Q: What does TM give for a CoPdP(100) slab [P4/nmm] (7.1-Å-thick slab) (remark: doubtful)?
A: The DOS within ~0.2 eV of EF is 0.576 states/eV per atom.